First-principles data

Compound, Symmetry, Case, Functional, Result
β-TiBr3, -, "(0001)-plane biaxial strain: +3.6%, cell clamped out of plane", PBE+D3(BJ), average nearest-neighbour interatomic distance 2.565 Å; smallest first-neighbour distance of titanium 2.565 Å; longest Ti–X distance (X = first-shell neighbor) 2.565 Å
SnGe, Cm, "(001)-plane biaxial strain: +1%, cell clamped out of plane", PBE, average nearest-neighbour interatomic distance 2.783 Å; smallest first-neighbour distance of germanium 2.693 Å; longest Ge–X distance (X = first-shell neighbor) 3.341 Å
FeNiB2, Pmn21, "(001)-plane biaxial strain: +2.4%, cell clamped out of plane", PBE, average nearest-neighbour interatomic distance 1.985 Å; smallest first-neighbour distance of iron 2.054 Å; longest Fe–X distance (X = first-shell neighbor) 2.148 Å
YScGaN3, I4mm, lattice parameters set to YScInN3 values, PBE, average nearest-neighbour interatomic distance 2.162 Å; mean distance between the gallium site and the 6 closest atoms 2.381 Å
HfNbO4, R-3m, "+3.6% uniaxial strain along [0001], other dimensions held", r2SCAN, average nearest-neighbour interatomic distance 2.176 Å; smallest first-neighbour distance of hafnium 2.180 Å; longest Hf–X distance (X = first-shell neighbor) 2.260 Å
GeSc2Se2Te2, -, "sheet, +0.5% biaxial strain in its plane", rev-vdW-DF2, average nearest-neighbour interatomic distance 2.761 Å; thickness between the outermost atoms 10.53 Å; smallest first-neighbour distance of scandium 2.799 Å; longest Sc–X distance (X = first-shell neighbor) 2.849 Å
RuWO5, I4mm, +2.25% shear strain between [100] and [001], PBEsol, average nearest-neighbour interatomic distance 1.846 Å; smallest first-neighbour distance of tungsten 1.794 Å; longest W–X distance (X = first-shell neighbor) 1.870 Å
CaF2-type AuGa2, -, lattice parameters set to AuAl2 values, PBEsol, average nearest-neighbour interatomic distance 2.599 Å; mean distance between the gallium site and the 4 closest atoms 2.599 Å